Simulation summary

Formula	System	Theory	Remark	Result
amorphous oxide with a metal composition of In:Ga:Zn = 1:4:1	Ga atom (bonded to 4 O at 1.81 to 1.89 Å) (the highest in coupling of 4 such), defect-free, quenched sample 3	HSE06 on r2SCAN geometries	such values missed their lab check; a learned potential made the glass	NQCC C_Q for Ga-71 23.5 MHz
amorphous Ga-Zn oxide (Ga:Zn = 1:2)	Ga atom (bonded to 4 O; 3.62 Å from the defect) at an O vacancy holding one H (charge -1; as H on metal; the missing O was bonded to 1 Ga and 3 Zn; nearest metals Ga at 1.7 Å, Zn at 1.9 Å, Zn at 2.1 Å, Zn at 2.3 Å and Ga at 3.5 Å)	HSE06 on r2SCAN geometries	such values missed their lab check; a learned potential made the glass; metals trap two of the electrons, and in HSE06 such forms are almost never as stable as charge +1	NQCC C_Q for Ga-71 14.5 MHz
In-Ga-O in the amorphous phase (In:Ga at. ratio 1:2)	Ga atom (bonded to 4 O; 3.09 Å from the defect) at an O vacancy (charge +2; the missing O was bonded to 1 In and 2 Ga; nearest metals Ga at 2.0 Å, Ga at 2.3 Å, In at 2.5 Å, Ga at 2.9 Å and Ga at 3.1 Å)	LAK on r2SCAN geometries	such values missed their lab check; a learned potential made the glass	NQCC C_Q for Ga-71 -15.6 MHz
amorphous InGaZnO4 of low density (5.53 g/cm³)	Ga atom (bonded to 4 O; 3.49 Å from the defect) at interstitial H (charge -1; as H on metal; nearest metals Ga at 1.5 Å, Ga at 2.7 Å, Ga at 2.8 Å, Ga at 3.2 Å and Zn at 3.3 Å)	LAK on r2SCAN geometries	such values missed their lab check; a learned potential made the glass; usually not the lowest form at this charge; includes a lasting rearrangement of the glass	NQCC C_Q for Ga-71 20.2 MHz
amorphous oxide with a metal composition of In:Ga:Zn = 1:2:1	Ga atom (bonded to 5 O; 3.76 Å from the defect) at an O vacancy (charge 0; the missing O was bonded to 1 In and 2 Ga; nearest metals Ga at 1.4 Å, Ga at 1.5 Å, In at 3.3 Å, In at 3.4 Å and Ga at 3.5 Å)	DFT-r2SCAN	such values missed their lab check; a learned potential made the glass; includes a lasting rearrangement of the glass; the sign means little, as η is near 1	NQCC C_Q for Ga-71 -23.0 MHz; ηQ 0.92
Ga-Zn-O in the amorphous phase (Ga:Zn at. ratio 5:1)	Ga atom (bonded to 4 O and 1 H; to 4 O without the defect; 1.79 Å from the defect) at an O vacancy holding one H (charge -1; as H on metal; the missing O was bonded to 3 Ga; nearest metals Ga at 1.8 Å, Ga at 1.8 Å, Ga at 2.5 Å, Ga at 3.4 Å and Ga at 3.7 Å)	DFT-r2SCAN	such values missed their lab check; a learned potential made the glass; metals trap two of the electrons	NQCC C_Q for Ga-71 18.1 MHz; ηQ 0.05
amorphous oxide with a metal composition of In:Ga:Zn = 1:3:2	Ga atom (bonded to 4 O; 3.10 Å from the defect) at interstitial H (charge -1; as a hydroxyl; nearest metals Ga at 2.3 Å, Zn at 2.4 Å, Zn at 2.7 Å, In at 2.8 Å and Ga at 2.8 Å)	LAK on r2SCAN geometries	such values missed their lab check; a learned potential made the glass; metals trap two of the electrons, and in HSE06 such forms are almost never as stable as charge +1; includes a lasting rearrangement of the glass	NQCC C_Q for Ga-71 11.5 MHz
amorphous Ga-Zn oxide (Ga:Zn = 1:1)	Ga atom (with a share of the trapped electrons; neighbours O at 1.85, 1.86 and 1.94 Å; nearest metal Ga at 2.31 Å; 1.98 Å from the defect) at an O vacancy holding one H (charge -1; as H on metal; the missing O was bonded to 2 Ga and 1 Zn; nearest metals Ga at 1.4 Å, Ga at 2.0 Å, Zn at 2.0 Å, Ga at 3.3 Å and Ga at 3.5 Å)	HSE06 on r2SCAN geometries	such values missed their lab check; a learned potential made the glass; metals trap two of the electrons; includes a lasting rearrangement of the glass; the sign means little, as η is near 1	NQCC C_Q for Ga-71 25.9 MHz; ηQ 0.91
In-Ga-O in the amorphous phase (In:Ga at. ratio 1:1)	Ga atom (bonded to 4 O; 3.81 Å from the defect) at an O vacancy holding one H (charge -1; as H on metal; the missing O was bonded to 1 In and 2 Ga; nearest metals Ga at 1.7 Å, In at 2.0 Å, Ga at 3.0 Å, Ga at 3.5 Å and Ga at 3.5 Å)	DFT-r2SCAN	such values missed their lab check; a learned potential made the glass; it may ionize in a larger cell; metals trap two of the electrons, and in HSE06 such forms are almost never as stable as charge +1; includes a lasting rearrangement of the glass	NQCC C_Q for Ga-71 -22.7 MHz; ηQ 0.65
amorphous Ga2O3	Ga atom (neighbours O at 1.83, 1.94, 2.03 and 2.06 Å; H at 1.62 Å; nearest metal Ga at 3.06 Å; 1.62 Å from the defect) at an O vacancy holding two H (charge 0; as two H on metals; the missing O was bonded to 3 Ga; nearest metals Ga at 1.6 Å, Ga at 2.0 Å, Ga at 2.1 Å, Ga at 3.0 Å and Ga at 3.6 Å)	DFT-r2SCAN	such values missed their lab check; a learned potential made the glass	NQCC C_Q for Ga-71 -35.1 MHz; ηQ 0.31
In-Ga-O in the amorphous phase (In:Ga at. ratio 1:5)	Ga atom (bonded to 5 O; 3.00 Å from the defect) at interstitial H (charge -1; as H on metal; nearest metals Ga at 1.6 Å, Ga at 2.1 Å, In at 2.9 Å, Ga at 3.0 Å and Ga at 3.0 Å)	DFT-r2SCAN	such values missed their lab check; a learned potential made the glass; usually not the lowest form at this charge	NQCC C_Q for Ga-71 -12.0 MHz; ηQ 0.54
amorphous In-Ga-Zn oxide (In:Ga:Zn = 3:2:1)	Ga atom (with a share of the trapped electrons; neighbours O at 1.86, 1.89 and 1.92 Å; nearest metal In at 2.62 Å; 2.09 Å from the defect) at an O vacancy holding one H (charge -1; as H on metal; the missing O was bonded to 2 In, 1 Ga and 1 Zn; nearest metals Ga at 2.1 Å, In at 2.1 Å, Zn at 2.5 Å, In at 2.5 Å and In at 3.6 Å)	HSE06 on r2SCAN geometries	such values missed their lab check; a learned potential made the glass; metals trap two of the electrons, and in HSE06 such forms are almost never as stable as charge +1; includes a lasting rearrangement of the glass	NQCC C_Q for Ga-71 38.2 MHz; ηQ 0.15
Ga-Zn-O in the amorphous phase (Ga:Zn at. ratio 2:1)	Ga atom (with a share of the trapped electrons; neighbours O at 1.94, 1.97 and 2.06 Å; nearest metal Zn at 2.44 Å; 3.0 Å from the defect) at interstitial H (charge -1; as a hydroxyl; nearest metals Ga at 2.4 Å, Zn at 2.7 Å, Ga at 2.7 Å, Ga at 3.0 Å and Zn at 3.1 Å)	HSE06 on r2SCAN geometries	such values missed their lab check; a learned potential made the glass; metals trap two of the electrons	NQCC C_Q for Ga-71 -24.9 MHz; ηQ 0.78
amorphous oxide with a metal composition of In:Ga:Zn = 4:1:1	Ga atom (bonded to 5 O; 2.54 Å from the defect) at interstitial H (charge +1; as a hydroxyl; nearest metals Zn at 2.3 Å, Ga at 2.5 Å, In at 2.6 Å, In at 3.4 Å and In at 3.4 Å)	LAK on r2SCAN geometries	such values missed their lab check; a learned potential made the glass; includes a lasting rearrangement of the glass	NQCC C_Q for Ga-71 12.9 MHz
amorphous oxide with a metal composition of In:Ga:Zn = 10:1:1	Ga atom (bonded to 5 O; 3.27 Å from the defect) at an O vacancy with one H 2.6 Å away (charge -1; as H on metal; the missing O was bonded to 3 In; the metals nearest to the vacant site are In at 1.9 Å, In at 2.2 Å, In at 2.3 Å, In at 2.9 Å and Zn at 3.2 Å)	LAK on r2SCAN geometries	such values missed their lab check; a learned potential made the glass; it may ionize in a larger cell; metals trap two of the electrons, and in HSE06 such forms are almost never as stable as charge +1	NQCC C_Q for Ga-71 -21.3 MHz
amorphous oxide with a metal composition of In:Ga:Zn = 2:3:1	Ga atom (bonded to 5 O at 1.85 to 2.03 Å), defect-free, quenched sample 3	HSE06 on r2SCAN geometries	such values missed their lab check; a learned potential made the glass	NQCC C_Q for Ga-71 20.4 MHz
amorphous In-Ga-Zn oxide (In:Ga:Zn = 1:3:6)	Ga atom (bonded to 5 O; 3.97 Å from the defect) at an O vacancy with one H 2.4 Å away (charge -1; as H on metal; the missing O was bonded to 2 In, 1 Ga and 1 Zn; the metals nearest to the vacant site are In at 1.7 Å, Ga at 1.9 Å, Zn at 2.3 Å, In at 2.6 Å and Zn at 3.4 Å)	DFT-r2SCAN	such values missed their lab check; a learned potential made the glass; it may ionize in a larger cell; metals trap two of the electrons, and in HSE06 such forms are almost never as stable as charge +1	NQCC C_Q for Ga-71 23.4 MHz; ηQ 0.80
amorphous oxide with a metal composition of In:Ga:Zn = 1:1:2	Ga atom (bonded to 4 O; 2.37 Å from the defect) at interstitial H (charge -1; as a hydroxyl; nearest metals Ga at 2.3 Å, Ga at 2.4 Å, In at 2.8 Å, In at 2.8 Å and Zn at 2.9 Å)	HSE06 on r2SCAN geometries	such values missed their lab check; a learned potential made the glass; it may ionize in a larger cell; metals trap two of the electrons, and in HSE06 such forms are almost never as stable as charge +1; includes a lasting rearrangement of the glass; the sign means little, as η is near 1	NQCC C_Q for Ga-71 -12.0 MHz
amorphous oxide with a metal composition of In:Ga:Zn = 3:1:1	Ga atom (bonded to 4 O; 2.38 Å from the defect) at interstitial H (charge -1; as a hydroxyl; nearest metals Ga at 2.4 Å, Ga at 2.4 Å, In at 3.0 Å, In at 3.0 Å and Zn at 3.3 Å)	HSE06 on r2SCAN geometries	such values missed their lab check; a learned potential made the glass; metals trap two of the electrons, and in HSE06 such forms are almost never as stable as charge +1; includes a lasting rearrangement of the glass	NQCC C_Q for Ga-71 -21.4 MHz
Ga-Zn-O in the amorphous phase (Ga:Zn at. ratio 1:5)	Ga atom (bonded to 4 O; 3.03 Å from the defect) at an O vacancy (charge 0; the missing O was bonded to 1 Ga and 3 Zn; nearest metals Zn at 1.4 Å, Zn at 1.8 Å, Zn at 1.9 Å, Ga at 3.0 Å and Zn at 3.4 Å)	DFT-r2SCAN	such values missed their lab check; a learned potential made the glass; includes a lasting rearrangement of the glass	NQCC C_Q for Ga-71 26.0 MHz; ηQ 0.29
amorphous oxide with a metal composition of In:Ga:Zn = 2:1:1	Ga atom (neighbours O at 1.82, 1.88, 1.91 and 1.94 Å; nearest metal Zn at 2.89 Å; 2.55 Å from the defect) at interstitial H (charge +1; as a hydroxyl; nearest metals In at 2.5 Å, In at 2.5 Å, Ga at 2.5 Å, Ga at 2.5 Å and In at 2.9 Å)	DFT-r2SCAN	such values missed their lab check; a learned potential made the glass	NQCC C_Q for Ga-71 -22.0 MHz; ηQ 0.28
In-Ga-O in the amorphous phase (In:Ga at. ratio 2:1)	Ga atom (bonded to 5 O at 1.88 to 2.11 Å), defect-free, quenched sample 6	HSE06 on r2SCAN geometries	such values missed their lab check; a learned potential made the glass	NQCC C_Q for Ga-71 -20.1 MHz